CdCs2O2 (I4/mmm) by r²SCAN+rVV10 -> hole mass in the heaviest direction 2.22 mₑ, holes' distance to the next band at their edge 0.17 eV, electrons' least distance to the next band, among the states near their edge 1.78 eV, holes' least distance to the next band, among the states near their edge 0.00 eV, distance from the electrons' edge to the other spin's 0.00 eV, distance from the holes' edge to the other spin's 0.00 eV
Mg5SiSb2 (R-3m) by r²SCAN+rVV10 -> hole mass in the heaviest direction 1.12 mₑ, holes' distance to the next band at their edge 0.25 eV, electrons' least distance to the next band, among the states near their edge 0.08 eV, holes' least distance to the next band, among the states near their edge 0.16 eV, complexity factor of the electrons 9.9
Li2Zn2SiTe5 (C2) by r2SCAN meta-GGA -> hole mass in the heaviest direction 2.70 mₑ, holes' distance to the next band at their edge 0.15 eV, electrons' least distance to the next band, among the states near their edge 0.65 eV, holes' least distance to the next band, among the states near their edge 0.09 eV
NaMn2AuP2 (I4mm) by r²SCAN+rVV10 -> hole mass in the heaviest direction 1.61 mₑ, holes' distance to the next band at their edge 0.22 eV, electrons' least distance to the next band, among the states near their edge 0.35 eV, holes' least distance to the next band, among the states near their edge 0.13 eV